Calculated properties

Within DFT (PBEsol), the (101̄0) facet of zirconium titanium indium carbide ZrTiInC in P6₃mc is found to have a surface energy γ of 1.89 J m-2.
Within HSE06 hybrid DFT, Ga₂BeGeN₄ in Pc is found to have a calculated bandgap of 4.08 eV.
Within r²SCAN+rVV10, the radium tin sulfide RaSnS₃ in P6₃/mmc is found to have a ρ of 5.55 g/cm^3 and a cohesion energy of 4.15 eV atom⁻¹.
Within r2SCAN meta-GGA, tantalum carbide in R3̄m is found to have an E_form of -0.68 eV atom⁻¹. Experiment gives TaC (NaCl-type, Fm-3m) a formation enthalpy of -140 kJ/mol, or -0.74 eV/atom.
BaZrTe3 in Pnma was studied in HSE06 hybrid DFT, where its calculated bandgap equals 0.31 eV.
Within HSE06 hybrid DFT, Ra₆TmAcB₆O₁₈ in R3̄ (remark: 4f levels left out) is found to have a calculated minimum direct band gap of 5.66 eV and a calculated band gap with SOC of 5.56 eV.
Within r²SCAN's bands fitted to HSE06's (with spin-orbit coupling), SrCdO2 in R-3m (temperature: 600, bands: hse06, doping: 21) is found to have a bandgap of the input band structure (HSE06 with spin-orbit coupling, negative if the bands overlap) of 3.16 eV.
The (100) surface of Sn7Te2Cl10 in P1 was studied in r²SCAN+rVV10, where its surface energy γ equals 0.20 J m-2.
CoNi₂Pt₂ intermetallic in C2/m was studied in r²SCAN+rVV10, where its net spin moment equals 0.86 Bohr magnetons per atom.
Within r²SCAN's bands and phonons, by Fröhlich's formula, YSbO₄ in P2/c is found to have a Fröhlich parameter max(αe, αh) with r²SCAN phonons of 5.5.
Within r2SCAN meta-GGA, K2S2O6 in P321 is found to have a ρ of 2.28 g/cm^3, an energy relative to competing phases of 27 meV atom⁻¹ and a cohesion energy of 4.24 eV atom⁻¹. When it is measured, the density is 2.278 g/cm³ (trigonal).
Within r²SCAN with the coupling to phonons, Nb4C3S2 in P-3m1 (spin-orbit: if heavy) is found to have a Sommerfeld coefficient γ (r2SCAN, SOC-corrected where applicable) of 5.62 mJ/(mol K²).
Within r2SCAN meta-GGA, the (221) facet of HgTl₃ intermetallic in Pm3̄m (remark: perhaps lowered by a distortion) is found to have a surface energy γ of 0.31 J m-2.
Within r2SCAN meta-GGA, LiMgAlF6 in P-31c is found to have a K0 of 95 GPa.
Within r2SCAN meta-GGA, the (112) surface of MgZnO2 in P-4m2 is found to have an E_vac − E_VBM of 5.80 eV.
ScHf3Os4 in Im-3m was studied in r2SCAN meta-GGA, where its atomic volume equals 16.9 Å³ per atom.
K2CuVSe2S2 in C2/c was studied in r2SCAN meta-GGA, where its atomic volume equals 26.3 Å³ per atom.
The (011) facet of Cs₂GeCl₂F₂ in Pnma was studied in r²SCAN+rVV10, where its surface energy γ equals 0.27 J m-2.
the strontium germanide SrGe₈ in P3̄m1 was studied in HSE06 hybrid DFT, where its calculated bandgap equals 0.00 eV.
Al6TeO12 in R-3 (temperature: 300) was studied in r2SCAN meta-GGA, where its max. principal κL (300 K, BTE, r2SCAN) equals 23.58 W m-1 K-1, its r2SCAN-BTE orientationally averaged lattice thermal conductivity at room temperature in the isotopically pure limit equals 22.14 W m-1 K-1, its 4ph scattering rate Γ_4ph normalised by the total rate for heat-carrying modes at room temperature (BTE with r2SCAN force constants) equals 1.8 %, its r2SCAN BTE mean free path Λ50 at 50% thermal conductivity accumulation at room temperature equals 70.8 nm, its phononic thermal conductivity κph parallel to the crystallographic a axis at room temperature from the BTE at the r2SCAN level equals 21.01 W m-1 K-1 and its κph(300 K) parallel to b from the Peierls–Boltzmann equation at the r²SCAN level equals 21.01 W m-1 K-1.
Within phonons at Γ and the response to a field (r²SCAN+rVV10), Au₂SbAsTe₂ in P2₁/c (temperature: 600, bands: hse06, carriers: electrons, doping: 19) is found to have an AMSET input static dielectric constant ε0 of 37.0 and an effective PO phonon energy ħω_PO of 14 meV.
Within Boltzmann equation in r²SCAN+U, V₃Mn₂Pb₂NaO₁₂ in I4₁/acd (temperature: 300) (remark: without scattering by spins) is found to have a κl,avg (300 K, phonon BTE, r2SCAN+U) of 0.91 W m-1 K-1, a r2SCAN+U BTE phonon thermal conductivity κph in the direction of poorest heat conduction at room temperature of 0.90 W m-1 K-1 and a ratio of κph along the most conductive direction to that along the least conductive (300 K, Boltzmann equation, r²SCAN+U) of 1.04.
TlGeTe₂ in I4/mcm was studied in r²SCAN+rVV10, where its net spin moment equals 0.00 Bohr magnetons per atom.
the magnesium mercury sulfide Mg₃HgS₈ in R3̄ was studied in HSE06 hybrid DFT, where its calculated bandgap equals 2.47 eV.
Ac₃ThBi₄ intermetallic in Pm3̄m was studied in r2SCAN meta-GGA, where its atomic volume equals 38.9 Å³ per atom.
Within Slack's formula on r²SCAN's elastic constants, KGeB₃ in R3̄m is found to have a Slack-model lattice thermal conductivity κL at room temperature of 31.4 W m-1 K-1.
PbIn₃Ni₄Zr₄Li₃ in R3m was studied in HSE06 hybrid DFT, where its E_form equals -0.47 eV atom⁻¹.
Ti4ON4 in I4/m was studied in DFT (PBEsol), where its shear modulus of elasticity equals 171 GPa and its Young's modulus E equals 420 GPa.
Within r2SCAN meta-GGA, the (112) surface of Fe8NiPd3 in P4/mmm is found to have a surface energy γ of 2.11 J m-2.
SrNi2Ge in Pmmn was studied in r2SCAN meta-GGA, where its charge-current spin polarization Pj (majority spin positive) equals 0.00 %, its lowest Drude plasma frequency in any crystal direction equals 0.99 eV, its highest Drude plasma frequency along any direction equals 4.59 eV, its ρ × λ equals 20.4 10⁻¹⁶ Ω m², its ρ0λ along the optimal transport axis equals 13.2 10⁻¹⁶ Ω m² and its resistivity times electron mean free path along the axis where the product is largest equals 185.7 10⁻¹⁶ Ω m².
the bismuth copper iron oxide Bi₂CuFeO₆ in R3 was studied in HSE06 hybrid DFT (remark: without scattering by spins, k-mesh untested), where its a-axis lattice thermal conductivity at room temperature (BTE, HSE06) equals 3.55 W m-1 K-1, its lattice thermal conductivity κb at room temperature from HSE06 BTE calculations equals 3.55 W m-1 K-1, its c-axis lattice thermal conductivity at room temperature from the Boltzmann transport equation with HSE06 equals 2.55 W m-1 K-1, its isotropic average of κl at room temperature in the absence of isotopic disorder (HSE06 Boltzmann transport calculation) equals 3.22 W m-1 K-1 and its lattice thermal conductivity (LTC) along the highest-LTC direction, HSE06-BTE, 300 K equals 3.55 W m-1 K-1.
the calcium cobalt titanium oxide CaCo₃Ti₄O₁₂ in R3 was studied in r²SCAN+U, where its ρ equals 4.83 g/cm^3 and its energy relative to competing phases equals 32 meV atom⁻¹.